First-principles data

When W at the Σ7 (321)[-111] STGB of bcc Mo (solute at its minimum-energy site, area per solute 0.93 nm²) is calculated with r2SCAN, the distance from the W solute to the nearest Mo atom is 2.69 Å, the Bader charge of the W solute is -0.14 e and the Voronoi volume of the W solute is 15.6 Å^3.
We ran r2SCAN on W segregant at the O-terminated Mo(110)/SiO2(0001) coincidence interface (SiO2 as α-quartz) (lowest-energy site, one solute atom per 1.19 nm², 17:6 surface unit cell match, twist angle 4.7°, SiO2 strain -0.9% and -4.3%) (remark: an idealized interface, with no sites tried inside the SiO2; the partner has distorted) and found that its distance from the W solute to the nearest Mo atom is 2.72 Å, its Bader charge of the W solute is -0.12 e and its Voronoi volume of the W solute is 15.5 Å^3.